We ran ωB97X-D3(BJ) on gaseous CrI3⁻ (quintet, anion of: chromium triiodide) and found that its zero-point energy is 0.052 eV.